Simulation summary

| formula | space group | system | theory | result |
|---|---|---|---|---|
| SrNi2(AsO4)2 | R-3 | (0001) surface, ending in half a plane of Sr over O | r²SCAN+U | outward shift δz of outer Sr atoms with respect to mid-slab -0.46 Å |
| BiTiTaO₆(0001) surface | P3̄1c | terminated by a half layer of Bi over 3 O | r2SCAN meta-GGA | outward shift δz of outer Bi atoms with respect to mid-slab -0.39 Å |
| alpha-Hg3S2Cl2 | I213 | (100) surface, ending in half a plane of Cl over half a plane of Hg, half a plane of Cl and Hg | r²SCAN+rVV10 | outward shift δz of outer Cl atoms with respect to mid-slab 0.38 Å |
| Mn3Al2Si3 | P-1 | (010) surface, ending in Si over MnAl2 | r2SCAN meta-GGA | outward shift δz of outer Si atoms with respect to mid-slab -0.13 Å |
| InGa2AlO6 | C2/c | (100) surface, ending in Ga over O | r2SCAN meta-GGA | outward shift δz of outer Ga atoms with respect to mid-slab -0.63 Å |
| Magnéli phase V₆O₁₁(102) surface | - | terminated by V₂O₂ over O | r2SCAN meta-GGA | outward shift δz of outer V atoms with respect to mid-slab -0.20 Å |
| C₁₀H₁₂Br₄N₂Pb(010) surface | C2/m | terminated by 2 H over 2 C, C₂H₂, 2 C and N₂H₂Br₂ | r²SCAN+rVV10 | outward shift δz of outer H atoms with respect to mid-slab -0.09 Å |
| TmBe₁₃(100) surface | Fm3̄c | terminated by a half layer of Tm over 2 Be | r2SCAN meta-GGA | outward shift δz of outer Tm atoms with respect to mid-slab -0.15 Å |
| CaMgGe2O6 | C2/c | (010) surface, ending in MgO2 over CaO2 | r2SCAN meta-GGA | outward shift δz of outer O atoms with respect to mid-slab -0.02 Å; outward shift δz of outer Mg atoms with respect to mid-slab -0.44 Å |
| BiRu₂O₆(101̄1) surface | P3̄1m | terminated by O over O and Ru | r2SCAN meta-GGA | outward shift δz of outer O atoms with respect to mid-slab -0.12 Å |
| Na₂ThF₆(011̄1) surface | P321 | terminated by a half layer of F over F and F | r2SCAN meta-GGA | outward shift δz of outer F atoms with respect to mid-slab -0.10 Å |
| orthoferrite TmFeO₃(100) surface | - | terminated by 2 O over Tm | r²SCAN+U | outward shift δz of outer O atoms with respect to mid-slab -0.24 Å |
| InSiSe₃(001) surface | C2/m | terminated by Se over Si | r²SCAN+rVV10 | outward shift δz of outer Se atoms with respect to mid-slab 0.01 Å |
| Y₂Pt(001) surface | Pnma | terminated by Y over Pt | r2SCAN meta-GGA | outward shift δz of outer Y atoms with respect to mid-slab -0.01 Å |
| YCuOTe(102) surface | P4/nmm | terminated by CuO over Te | r2SCAN meta-GGA | outward shift δz of outer O atoms with respect to mid-slab -0.16 Å; outward shift δz of outer Cu atoms with respect to mid-slab -0.84 Å |
| MgHg2S3 | Imm2 | (100) surface, ending in MgHg2S3 over MgHg2S3 | r²SCAN+rVV10 | outward shift δz of outer Mg atoms with respect to mid-slab -0.41 Å; outward shift δz of outer Hg atoms with respect to mid-slab -0.48 Å |
| Ba₂RhPdIn₆(101) surface | Immm | terminated by a half layer of Pd over 2 In | r2SCAN meta-GGA | outward shift δz of outer Pd atoms with respect to mid-slab -0.90 Å |
| Sr₂SnO₄(001) surface | Cmce | terminated by a half layer of O over O | r2SCAN meta-GGA | outward shift δz of outer O atoms with respect to mid-slab -0.39 Å |
| PdH₂S₄O₁₄(100) surface | P2₁/c | terminated by H over O | r²SCAN+rVV10 | outward shift δz of outer H atoms with respect to mid-slab -0.51 Å |
| NbO₂(201̄) surface | C2/m | terminated by O over Nb and O | r2SCAN meta-GGA | outward shift δz of outer O atoms with respect to mid-slab -0.27 Å |
| Ba₂CaUO₆(010) surface | P2₁/c | terminated by O over O and Ba₂CaUO₂ | r2SCAN meta-GGA | outward shift δz of outer O atoms with respect to mid-slab -0.36 Å |
| Cs₂KCoF₆(101) surface | Immm | terminated by a half layer of K over Cs | r²SCAN+U | outward shift δz of outer K atoms with respect to mid-slab -0.10 Å |
| gittinsite (CaZrSi₂O₇) | - | (001) slab, terminated by a half layer of O over Si | r2SCAN meta-GGA | outward shift δz of outer O atoms with respect to mid-slab 1.07 Å |
| hexagonal Laves phase YOs₂(101̄0) surface | - | terminated by Y₂Os over 2 Os | r2SCAN meta-GGA | outward shift δz of outer Y atoms with respect to mid-slab 0.14 Å; outward shift δz of outer Os atoms with respect to mid-slab -0.13 Å |